formula; space group; case; functional; result
PtCs5Cl3; P-62m; -; HSEsol; volume 41.7 Å³/atom
InAuY; P-62m; -; GGA-PBE; net moment 0.00 μB/atom
FeCuCsF6; P21; -; r2SCAN+rVV10; "spin polarisation of a current along its best direction 0.0 %; largest altermagnetic splitting 0.00 eV; mean altermagnetic splitting 0.000 eV; lead of the best altermagnetic order over the best other -10.5 meV per magnetic atom"
NaLiMgSn; P4/nmm; no spin; r²SCAN; energy of formation -0.34 eV/atom